Calculated properties

H2O* → OH* + H* on Rh(211) at an hfac precoverage of 1.7 nm⁻², 1.78 nm² cell, hfac: hexafluoroacetylacetonate / RPBE//rev-vdW-DF2 (remark: the layer rearranges into a lower form than its reference; the layer has a lower arrangement that the search missed; counts from the reactant's rearranged layer; the search may have missed a lower arrangement of the layer) / activation energy from the adsorbed reactant: 1.11 eV
the reaction HCOOH* → HCOO* + H* on Ir(111) precovered with 1.2 (EtCp) per nm², 1.61 nm² cell / r2SCAN+rVV10//rev-vdW-DF2 (remark: the same calculation in rev-vdW-DF2 missed its lab check on clean surfaces' barriers) / activation energy from the adsorbed reactant: 0.20 eV / reverse activation energy relative to the separately adsorbed products: 1.00 eV